DFT results

Zr6CoSi2 (P-62m) was studied in r2SCAN meta-GGA, where its reflection dip wavelength λ_dip equals 410 nm and its reflectance at the dip equals 45 %.